Computed values

[DD-PBE0 on HSE06 geometries] 4H-silicon carbide (P63mc, hexagonal), v_Si, 4H polytype, charge -2, spin 1, on the quasi-cubic site of Si, about Cs symmetry, nucleus: C with 3 Si at 1.83 Å, with the most spin (remark: not fully relaxed): isotropic HFCC for ¹³C = 55.3 MHz, ¹³C anisotropic hyperfine parameter b (A∥ = a + 2b) = 25.0 MHz, Voronoi spin population of the atom = 0.574 electrons